Relaxed structures from a DFT study of Zr on Al's site near the interface of amorphous ZrO2 on amorphous Al2O3

They can include metastable forms and reference structures, such as a clean host or a free molecule. Learned potentials proposed many of the starting structures, and made any amorphous part.

A periodic cell (Al51O158Zr41, net moment 1 μB), relaxed in HSE06:
250
Lattice="11 0 0 0 11 0 0 0 23.5601" pbc="T T T"
Al 3.271 7.132 0.087
O 0.7 4.51 0.16
Zr 0.011 6.553 0.168
Zr 4.609 2.232 0.429
Zr 1.092 9.461 0.4
O 9.6 3.079 0.534
O 7.124 7.274 0.485
O 2.281 0.147 0.592
O 3.717 5.403 0.55
Zr 8.114 1.785 0.836
O 10.091 8.273 1.057
Zr 8.043 8.921 1.068
Zr 4.471 9.975 1.061
O 1.656 7.544 1.262
O 4.365 7.746 1.43
O 8.579 10.939 1.426
O 7.402 4.987 1.598
O 0.855 1.949 1.685
O 6.304 9.808 1.75
Zr 5.303 5.749 1.906
O 4.335 1.045 1.993
O 4.974 3.638 2.012
O 10.218 5.85 2.105
Zr 0.002 3.814 2.177
O 0.738 9.79 2.392
O 6.945 1.591 2.594
O 3.299 9.837 2.692
Zr 2.065 0.574 2.767
O 1.576 4.305 3.147
Zr 10.612 8.031 3.068
O 8.482 8.917 3.111
Zr 2.939 7.889 3.225
Zr 8.254 5.307 3.4
O 3.893 6.094 3.364
O 6.622 6.661 3.388
Zr 7.408 10.755 3.455
Zr 5.172 2.348 3.59
O 9.47 3.581 3.56
O 1.214 7.068 3.91
O 3.275 1.579 4.104
O 9.056 0.701 4.194
O 6.941 3.894 4.222
O 9.361 6.915 4.382
O 6.054 9.528 4.443
O 0.977 0.702 4.474
O 4.426 3.872 4.706
Zr 2.69 4.942 4.652
Zr 7.45 7.913 4.863
Zr 8.349 2.472 5.009
O 10.861 8.925 4.97
O 6.482 1.405 5.129
O 3.436 8.345 5.101
Zr 10.384 10.8 5.516
O 8.443 9.64 5.629
O 1.851 3.351 5.696
O 7.502 5.945 5.726
Zr 2.333 1.351 5.968
Zr 5.827 4.71 6.015
Zr 10.908 7.108 6.054
Zr 4.765 9.383 6.111
O 4.144 0.344 6.211
O 1.599 5.882 6.163
O 10.007 1.899 6.279
O 10.203 5.128 6.287
O 4.148 5.856 6.434
O 6.497 8.268 6.631
O 7.737 3.432 6.687
O 1.28 10.82 6.764
O 4.872 3.191 7.187
Zr 0.723 4.075 7.22
Zr 5.729 1.336 7.381
O 1.091 8.052 7.446
Zr 8.501 5.21 7.524
O 9.905 10.415 7.548
O 7.767 0.764 7.642
O 9.415 7.26 7.614
Zr 7.793 9.665 7.557
Zr 2.859 6.842 7.683
O 1.512 2.256 7.931
O 3.762 8.671 7.927
O 5.8 10.303 7.864
O 6.43 5.188 8.009
Zr 9.527 1.576 8.255
O 9.992 3.693 8.409
Zr 0.718 9.857 8.431
O 1.517 5.4 8.539
O 3.929 0.917 8.753
Zr 5.1 4.091 9.05
O 6.141 2.255 9.191
O 4.06 5.949 9.372
O 8.368 9.152 9.428
O 10.874 0.629 9.547
Zr 4.293 9.996 9.479
O 8.662 5.578 9.55
Zr 2.325 1.748 9.747
O 3.195 3.6 9.798
Zr 9.543 7.428 9.842
O 2.178 10.386 9.788
O 0.1 8.689 10.036
O 8.923 2.196 10.126
O 5.771 8.393 10.076
O 2.312 7.371 10.231
Zr 2.08 5.309 10.486
O 0.797 3.686 10.602
Zr 9.644 4.049 10.6
O 5.841 10.815 10.569
O 5.662 3.829 11.003
O 10.761 6.03 11.044
Zr 4.432 7.194 10.973
Zr 5.859 1.708 11.116
Zr 7.22 9.408 11.163
O 3.876 1.49 11.384
O 3.677 9.073 11.404
Zr 10.114 0.849 11.479
Zr 1.587 8.971 11.525
O 8.678 7.876 11.603
O 1.371 1.434 11.662
O 8.048 0.493 11.926
O 6.03 6.251 12
O 8.286 4.478 12.133
O 3.252 5.926 12.187
O 10.225 2.712 12.273
Al 0.945 3.121 12.32
Al 6.533 4.496 12.319
O 10.961 10.148 12.286
Al 2.829 1.218 12.825
Al 10.925 6.245 12.818
O 6.442 2.383 13.014
O 1.209 7.482 12.977
O 0.844 4.757 13.131
Zr 7.459 7.156 13.085
O 6.926 9.162 13.242
O 2.135 10.517 13.371
Al 8.086 1.399 13.535
O 2.264 2.837 13.518
O 9.38 6.183 13.721
O 4.28 0.691 13.845
O 9.779 0.75 13.848
Al 2.807 6.635 13.793
Al 0.325 10.711 14.047
O 6.783 4.904 14.062
Al 8.572 4.587 14.189
O 3.543 8.255 14.195
Al 3.562 10.075 14.44
Al 5.595 1.654 14.453
O 8.649 2.853 14.467
O 6.986 0.56 14.705
O 4.447 5.987 14.68
Al 1.558 4.086 14.793
Al 6.827 9.794 14.89
O 0.815 1.224 15.082
Al 10.219 2.147 15.078
O 6.713 7.415 15.133
O 1.994 5.838 15.225
Al 5.528 4.803 15.33
Al 4.861 7.655 15.295
O 10.817 3.896 15.419
O 10.811 9.686 15.4
O 5.27 3.023 15.526
O 5.156 9.571 15.489
O 8.212 9.281 15.869
O 8.45 5.241 16.017
O 2.994 10.803 15.952
Al 2.159 1.353 16.218
O 2.363 3.196 16.156
Al 8.173 7.456 16.234
O 9.938 7.164 16.45
O 9.609 1.284 16.507
Al 10.232 5.235 16.608
Al 9.343 10.491 16.553
Al 0.055 8.514 16.698
O 4.288 7.45 16.947
Al 2.243 6.273 16.977
O 5.89 4.98 17.104
Al 4.343 10.376 17.149
O 5.232 0.863 17.193
Al 5.492 2.524 17.282
O 1.614 7.947 17.339
O 7.237 2.899 17.546
Al 7.671 4.689 17.549
O 0.704 5.533 17.523
O 8.024 0.022 17.848
Al 8.488 1.702 17.77
O 7.344 7.246 17.787
O 10.363 9.768 17.823
O 2.451 1.563 17.931
Al 2.522 3.402 17.951
O 3.182 5.197 18.04
O 9.589 4.398 18.129
Al 5.595 7.715 18.082
O 5.569 9.461 18.22
O 2.994 10.103 18.396
O 4.394 3.204 18.569
Al 4.881 5.03 18.638
Al 2.145 8.684 18.872
Al 6.959 10.238 18.966
O 1.157 3.574 19.132
Al 0.14 5.072 19.215
O 9.097 2.095 19.344
O 7.625 5.142 19.285
Al 2.656 0.532 19.448
O 5.276 6.621 19.4
Al 10.689 10.412 19.443
Al 8.014 6.968 19.518
O 9.743 6.856 19.699
O 0.841 0.669 19.761
Al 8.813 3.864 19.811
O 7.687 8.857 19.774
O 0.678 9.009 19.834
O 1.135 6.259 20.153
O 3.032 7.949 20.182
O 6.679 0.453 20.293
Al 0.982 2.35 20.402
O 5.329 4.451 20.448
O 2.736 2.03 20.458
Al 3.964 3.238 20.58
Al 0.026 7.57 20.61
O 9.437 10.824 20.586
Al 8.242 1.31 20.74
O 10.269 4.237 20.758
O 3.716 10.655 20.771
Al 2.685 6.328 21.018
O 7.829 3.072 21.094
Al 5.685 6.087 21.2
O 7.238 6.957 21.208
O 2.967 4.54 21.348
Al 3.929 8.904 21.406
Al 5.242 0.297 21.453
Al 7.218 8.688 21.464
O 5.041 2.241 21.606
O 5.634 9.376 21.701
Al 6.357 3.467 21.873
O 4.292 6.961 21.955
O 0.429 2.413 22.114
O 0.059 8.065 22.316
Al 9.498 10.649 22.337
O 8.431 1.025 22.508
Al 10.317 3.846 22.577
O 6.341 5.074 22.616
O 8.384 9.314 22.614
O 1.922 6.345 22.663
O 9.386 5.49 22.96
Al 2.462 4.545 23.115
O 3.092 8.932 23.066
O 0.032 10.952 23.093
O 5.048 0.346 23.228
O 2.742 2.775 23.442
Al 1.24 1.535 23.512
O 6.55 2.687 23.525
Al 7.716 5.709 23.532

A periodic cell (Al51O158Zr41, charge -1), relaxed in HSE06:
250
Lattice="11 0 0 0 11 0 0 0 23.5601" pbc="T T T"
Al 7.729 5.697 0.001
Al 3.279 7.131 0.073
O 0.707 4.509 0.153
Zr 0.02 6.551 0.166
Zr 4.609 2.239 0.437
Zr 1.093 9.461 0.401
O 9.6 3.082 0.531
O 3.723 5.398 0.533
O 7.145 7.268 0.495
O 2.279 0.149 0.585
Zr 8.112 1.792 0.838
Zr 4.472 9.978 1.046
O 10.1 8.268 1.055
Zr 8.056 8.918 1.064
O 1.674 7.54 1.238
O 4.375 7.742 1.413
O 8.585 10.945 1.413
O 7.403 4.973 1.618
O 0.852 1.95 1.684
O 6.31 9.809 1.724
Zr 5.299 5.746 1.91
O 4.34 1.046 1.992
O 4.97 3.638 2.014
O 10.248 5.854 2.095
Zr 10.996 3.821 2.185
O 0.745 9.769 2.389
O 6.937 1.594 2.578
O 3.298 9.839 2.663
Zr 2.057 0.571 2.77
Zr 10.608 7.999 3.075
O 8.477 8.913 3.102
O 1.566 4.295 3.156
Zr 2.928 7.883 3.189
O 3.878 6.085 3.347
O 6.598 6.648 3.386
Zr 7.39 10.757 3.436
Zr 8.221 5.282 3.451
Zr 5.158 2.353 3.603
O 9.46 3.568 3.563
O 1.219 7.035 3.884
O 3.249 1.595 4.091
O 9.04 0.665 4.203
O 6.922 3.864 4.24
O 9.351 6.895 4.372
O 6.058 9.528 4.418
O 0.968 0.67 4.474
O 4.408 3.88 4.706
Zr 2.672 4.958 4.663
Zr 7.442 7.908 4.857
Zr 8.35 2.441 5.02
O 3.421 8.362 5.035
O 10.869 8.893 4.968
O 6.474 1.381 5.103
Zr 10.37 10.764 5.536
O 8.45 9.579 5.645
O 1.849 3.35 5.7
O 7.515 5.906 5.694
Zr 2.304 1.339 5.975
Zr 5.794 4.732 6.033
Zr 10.898 7.093 6.081
Zr 4.739 9.377 6.076
O 4.113 0.342 6.161
O 1.608 5.896 6.184
O 10.009 1.853 6.279
O 10.221 5.101 6.277
O 4.148 5.883 6.435
O 6.46 8.234 6.597
O 7.777 3.383 6.704
O 1.24 10.814 6.781
O 4.887 3.199 7.19
Zr 0.742 4.065 7.246
Zr 5.707 1.311 7.354
Zr 8.521 5.168 7.52
O 1.054 8.038 7.477
O 7.75 0.73 7.614
O 9.406 7.209 7.613
Zr 7.753 9.628 7.564
O 9.87 10.373 7.556
Zr 2.852 6.848 7.745
O 3.688 8.707 7.835
O 5.773 10.287 7.801
O 1.535 2.245 7.943
O 6.452 5.177 7.993
Zr 9.483 1.57 8.255
O 10.017 3.674 8.404
O 1.534 5.38 8.549
Zr 0.673 9.843 8.458
O 3.912 0.873 8.704
Zr 5.151 4.073 9.08
O 6.133 2.163 9.151
O 4.108 5.913 9.408
O 8.293 9.071 9.418
Zr 4.248 9.934 9.449
O 8.659 5.531 9.545
O 10.776 0.591 9.56
Zr 2.411 1.754 9.748
O 3.251 3.594 9.828
O 5.651 8.364 9.808
O 2.148 10.369 9.798
Zr 9.506 7.399 9.855
O 8.891 2.233 10.117
O 2.325 7.397 10.133
O 0.054 8.683 10.065
Zr 2.169 5.351 10.488
O 5.819 10.756 10.52
O 0.822 3.763 10.621
Zr 9.666 4.063 10.626
O 5.85 3.724 10.939
Zr 6.011 1.635 11.093
O 10.707 6.059 11.079
Zr 4.608 7.192 11.077
Zr 7.026 9.235 11.125
O 3.969 1.474 11.373
O 3.686 9.073 11.435
Zr 10.054 0.847 11.485
O 8.494 7.729 11.549
Zr 1.609 8.963 11.506
O 1.432 1.463 11.617
O 7.958 0.675 11.94
O 5.948 5.985 12.055
O 8.327 4.438 12.205
O 3.211 5.982 12.199
O 10.267 2.687 12.265
Al 0.98 3.134 12.302
O 10.966 10.183 12.281
Al 6.564 4.31 12.405
Al 2.873 1.234 12.785
Al 10.905 6.256 12.842
O 1.191 7.501 12.987
O 6.392 2.471 13.062
Zr 7.291 7.1 13.068
O 0.819 4.758 13.162
O 7.083 9.196 13.251
O 2.139 10.546 13.371
O 2.291 2.853 13.507
Al 8.08 1.445 13.581
O 9.374 6.22 13.755
Al 2.776 6.673 13.801
O 4.285 0.706 13.854
O 9.753 0.752 13.864
Al 0.329 10.731 14.034
O 6.806 4.902 14.126
Al 8.601 4.625 14.199
O 3.516 8.278 14.231
Al 3.559 10.1 14.435
Al 5.573 1.686 14.469
O 8.663 2.884 14.497
O 6.968 0.598 14.724
O 4.444 6.01 14.696
Al 1.553 4.103 14.786
Al 6.858 9.81 14.868
O 0.815 1.248 15.074
Al 10.227 2.166 15.087
O 6.687 7.43 15.14
O 1.989 5.856 15.234
Al 4.846 7.681 15.312
O 10.821 3.912 15.447
Al 5.522 4.82 15.351
O 10.822 9.714 15.403
O 5.172 9.593 15.478
O 5.25 3.036 15.566
O 8.211 9.293 15.895
O 8.462 5.284 16.047
O 3.01 10.831 15.955
Al 2.162 1.376 16.207
O 2.363 3.217 16.153
Al 8.184 7.455 16.212
O 9.624 1.301 16.518
O 9.954 7.186 16.461
Al 10.242 5.261 16.619
Al 9.35 10.506 16.553
Al 0.062 8.538 16.695
Al 2.249 6.291 16.98
O 4.279 7.471 16.964
O 5.892 5.001 17.123
Al 4.356 10.387 17.146
O 5.245 0.87 17.258
Al 5.5 2.533 17.308
O 1.618 7.965 17.339
O 0.715 5.549 17.535
O 7.246 2.923 17.56
Al 7.673 4.72 17.561
Al 8.502 1.725 17.774
O 7.355 7.251 17.781
O 10.372 9.786 17.825
O 8.034 0.048 17.852
O 2.451 1.581 17.923
Al 2.519 3.419 17.947
O 3.186 5.211 18.043
O 9.603 4.417 18.146
Al 5.609 7.721 18.078
O 5.576 9.464 18.216
O 3.001 10.116 18.391
O 4.394 3.219 18.585
Al 4.882 5.046 18.648
Al 2.153 8.698 18.869
Al 6.958 10.259 18.953
O 1.163 3.583 19.137
Al 0.146 5.082 19.22
O 9.112 2.11 19.349
O 7.636 5.161 19.298
Al 2.664 0.545 19.437
O 5.283 6.635 19.402
Al 10.695 10.423 19.444
Al 8.024 6.99 19.514
O 9.75 6.878 19.706
O 0.849 0.679 19.756
Al 8.822 3.88 19.817
O 7.694 8.881 19.762
O 0.688 9.024 19.836
O 1.142 6.271 20.151
O 3.039 7.959 20.178
O 6.686 0.464 20.291
Al 0.99 2.355 20.402
O 2.743 2.035 20.457
O 5.337 4.465 20.453
Al 3.972 3.244 20.571
Al 0.037 7.584 20.613
O 9.446 10.838 20.589
Al 8.247 1.321 20.738
O 10.277 4.251 20.766
O 3.723 10.665 20.762
Al 2.695 6.333 21.01
O 7.832 3.083 21.092
Al 5.702 6.1 21.202
O 7.242 6.982 21.198
O 2.971 4.544 21.336
Al 5.246 0.312 21.448
Al 3.936 8.916 21.399
Al 7.226 8.71 21.452
O 5.049 2.25 21.594
O 5.639 9.389 21.697
Al 6.361 3.478 21.873
O 4.299 6.966 21.948
O 0.431 2.413 22.111
O 0.07 8.074 22.317
Al 9.498 10.662 22.341
O 8.428 1.036 22.505
Al 10.323 3.85 22.58
O 6.362 5.086 22.615
O 8.391 9.321 22.607
O 1.928 6.344 22.65
O 9.391 5.49 22.965
Al 2.466 4.545 23.105
O 3.1 8.937 23.054
O 0.032 10.957 23.095
O 5.046 0.359 23.22
O 2.744 2.775 23.435
Al 1.239 1.536 23.514
O 6.548 2.697 23.521

A periodic cell (Al51O158Zr41, charge -1), relaxed in HSE06:
250
Lattice="11 0 0 0 11 0 0 0 23.5601" pbc="T T T"
O 0.72 4.521 0.145
Al 3.272 7.142 0.088
Zr 0.02 6.564 0.155
Zr 4.643 2.252 0.433
O 7.144 7.307 0.433
Zr 1.104 9.469 0.403
O 9.626 3.091 0.523
O 3.726 5.414 0.542
O 2.295 0.151 0.587
Zr 8.141 1.787 0.811
O 10.11 8.283 1.048
Zr 8.058 8.944 1.077
Zr 4.483 9.99 1.058
O 1.677 7.547 1.243
O 4.377 7.753 1.427
O 8.616 10.943 1.378
O 7.406 5.018 1.58
O 0.876 1.963 1.676
O 6.316 9.829 1.745
Zr 5.308 5.763 1.907
O 4.334 1.059 1.983
O 4.988 3.655 2.007
O 10.24 5.86 2.087
Zr 0.016 3.832 2.173
O 0.753 9.791 2.388
O 6.929 1.595 2.49
O 3.309 9.845 2.684
Zr 2.077 0.586 2.769
O 1.601 4.329 3.117
Zr 10.611 8.038 3.068
O 8.492 8.931 3.107
Zr 2.952 7.901 3.234
Zr 8.244 5.307 3.403
O 3.909 6.102 3.372
O 6.629 6.684 3.363
O 9.479 3.589 3.549
Zr 7.397 10.8 3.468
Zr 5.2 2.347 3.584
O 1.224 7.075 3.903
O 9.099 0.711 4.13
O 3.301 1.566 4.105
O 6.938 3.886 4.203
O 9.359 6.908 4.364
O 6.044 9.537 4.431
O 0.98 0.71 4.459
O 4.43 3.851 4.728
Zr 2.703 4.936 4.652
Zr 7.444 7.94 4.843
O 6.562 1.337 4.957
Zr 8.372 2.456 4.998
O 10.854 8.919 4.967
O 3.441 8.375 5.099
Zr 10.38 10.813 5.516
O 1.816 3.35 5.638
O 8.436 9.682 5.605
O 7.489 5.952 5.701
Zr 2.344 1.364 5.968
Zr 5.825 4.706 6.04
Zr 10.933 7.091 6.031
Zr 4.761 9.411 6.134
O 10.231 5.078 6.239
O 1.625 5.872 6.168
O 4.156 0.383 6.265
O 9.96 1.819 6.303
O 4.158 5.858 6.445
O 7.728 3.445 6.646
O 6.49 8.293 6.603
O 1.27 10.828 6.74
O 4.89 3.188 7.238
Zr 0.758 4.065 7.22
O 1.105 8.053 7.427
Zr 8.524 5.192 7.456
O 9.474 7.199 7.539
Zr 7.772 9.706 7.537
Zr 5.662 1.336 7.613
O 9.889 10.391 7.589
O 7.699 0.794 7.668
Zr 2.857 6.856 7.709
O 1.64 2.283 7.876
O 3.744 8.69 7.943
O 5.775 10.28 7.909
O 6.445 5.175 8.019
Zr 9.513 1.495 8.331
O 10.022 3.639 8.385
Zr 0.747 9.872 8.424
O 1.521 5.395 8.554
O 3.965 0.939 8.857
Zr 5.088 4.113 9.092
O 8.211 8.875 9.276
O 6.144 2.336 9.358
O 4.074 5.963 9.378
O 0.098 0.748 9.463
O 8.717 5.568 9.463
Zr 4.321 10.004 9.554
Zr 9.536 7.423 9.747
Zr 2.183 1.731 9.801
O 3.179 3.589 9.774
O 2.187 10.385 9.808
O 0.074 8.705 9.996
O 5.751 8.497 10.124
O 9.081 2.183 10.232
O 2.319 7.372 10.213
Zr 9.707 4.085 10.502
Zr 2.14 5.286 10.502
O 0.844 3.612 10.607
O 5.874 10.905 10.624
Zr 4.453 7.28 10.947
O 10.809 6.003 10.999
Zr 7.475 9.704 11.111
O 5.41 3.876 11.159
Zr 5.652 1.763 11.305
Zr 10.003 0.671 11.421
O 3.683 1.455 11.425
O 3.643 9.101 11.448
O 8.592 7.831 11.53
Zr 1.559 8.963 11.517
O 1.183 1.444 11.793
O 8.09 4.449 11.82
O 7.988 0.512 12.049
O 6.109 6.441 12.001
Al 6.411 4.692 12.249
O 3.362 5.953 12.157
O 10.916 10.019 12.32
Al 0.906 3.174 12.374
O 10.151 3.348 12.525
Al 0.033 6.21 12.754
Al 2.715 1.197 12.905
O 1.243 7.484 12.965
O 1.134 4.873 13.088
Zr 7.63 7.087 13.115
O 6.351 2.205 13.15
O 7.088 9.081 13.157
O 2.089 10.478 13.366
Al 8.817 4.255 13.492
Al 7.999 1.355 13.621
O 2.226 2.821 13.57
O 9.452 6.007 13.559
O 9.829 0.858 13.729
Al 2.828 6.58 13.757
O 4.213 0.657 13.885
O 6.971 4.944 13.935
Al 0.302 10.724 14.005
O 3.531 8.202 14.2
Al 3.525 10.016 14.409
O 8.587 2.83 14.502
O 4.568 5.96 14.645
Al 5.541 1.47 14.73
O 7.029 0.41 14.779
Al 1.625 4.087 14.816
Al 6.882 9.63 14.852
Al 10.229 2.17 15.046
O 0.816 1.209 15.091
O 6.767 7.457 15.081
Al 5.737 4.829 15.257
O 2.088 5.823 15.253
Al 4.874 7.624 15.275
O 10.849 3.915 15.368
O 5.168 9.532 15.433
O 10.781 9.729 15.374
O 5.364 3.109 15.463
O 8.244 9.218 15.91
O 2.935 10.707 15.941
Al 2.169 1.311 16.212
O 2.392 3.161 16.169
O 8.403 5.462 16.191
Al 8.219 7.368 16.289
O 10.03 7.194 16.365
O 9.604 1.281 16.462
Al 9.329 10.483 16.54
Al 10.206 5.255 16.559
O 5.162 0.979 16.705
Al 0.093 8.557 16.657
O 4.343 7.469 16.947
Al 2.234 6.265 16.988
Al 4.364 10.394 17.049
O 5.916 4.966 17.108
Al 5.506 2.624 17.192
O 1.641 7.958 17.325
O 0.693 5.524 17.497
O 7.248 2.89 17.57
Al 7.684 4.69 17.586
O 8.034 0.047 17.849
Al 8.531 1.721 17.757
O 7.338 7.343 17.832
O 10.391 9.793 17.805
O 2.504 1.524 17.922
Al 2.563 3.371 17.946
O 9.619 4.344 18.119
O 3.183 5.199 18.057
Al 5.613 7.797 18.095
O 5.605 9.575 18.172
O 3.066 10.107 18.388
O 4.42 3.187 18.53
Al 4.89 5.067 18.612
Al 2.183 8.698 18.849
Al 7.016 10.243 18.987
O 1.188 3.553 19.11
Al 0.17 5.047 19.18
O 9.143 2.084 19.338
O 7.669 5.163 19.302
O 5.29 6.661 19.391
Al 10.714 10.414 19.43
Al 2.682 0.52 19.451
Al 8.022 6.991 19.526
O 9.751 6.893 19.681
O 0.87 0.667 19.759
Al 8.851 3.863 19.799
O 7.689 8.874 19.817
O 0.712 9.016 19.812
O 1.149 6.254 20.124
O 3.046 7.958 20.174
O 6.69 0.472 20.281
O 2.764 2.035 20.44
Al 1.006 2.348 20.397
O 5.332 4.471 20.403
Al 3.983 3.251 20.569
Al 0.048 7.575 20.585
O 9.457 10.816 20.57
Al 8.266 1.314 20.721
O 10.305 4.236 20.747
O 3.732 10.659 20.775
Al 2.695 6.332 21.003
O 7.844 3.076 21.061
Al 5.692 6.096 21.181
O 7.248 6.957 21.212
O 2.982 4.546 21.34
Al 3.942 8.904 21.411
Al 5.259 0.306 21.454
Al 7.225 8.68 21.506
O 5.063 2.256 21.584
O 5.644 9.387 21.709
Al 6.382 3.471 21.854
O 4.303 6.97 21.945
O 0.46 2.418 22.108
O 0.069 8.067 22.294
Al 9.518 10.652 22.327
O 8.459 1.037 22.478
Al 10.344 3.855 22.571
O 6.348 5.077 22.589
O 1.934 6.353 22.645
O 8.405 9.327 22.616
O 9.397 5.494 22.942
Al 2.479 4.552 23.108
O 3.106 8.941 23.061
O 0.055 10.957 23.075
O 5.067 0.365 23.224
O 2.772 2.783 23.433
Al 1.267 1.544 23.51
O 6.577 2.701 23.495
Al 7.722 5.729 23.507
